compound, space group, method, result
orthorhombic Ti3Pd4Sn, Pmma, r²SCAN, atomic volume 16 Å³/atom
orthorhombic BaPt2Ga, Pmmn, r²SCAN, shortest Pt–Ga bond length 2.57 Å; shortest Ba–Pt bond length 3.32 Å
cubic Rb4Pa3NpS12, Im-3m, r²SCAN+rVV10, total spin magnetic moment with spin-orbit coupling 0.96 μB per formula unit
YMgPt2Al2, P-3m1, r²SCAN, 4d orbital population per Y atom (occupied states) 2.0; mean energy of the filled yttrium 4d states measured from the Fermi level -2.61 eV; 5d orbital population per Pt atom (occupied states) 9.1; mean energy of the filled platinum 5d states measured from the Fermi level -3.86 eV; 3p orbital population per Al atom (occupied states) 2.5; mean energy of the filled aluminum 3p states measured from the Fermi level -3.36 eV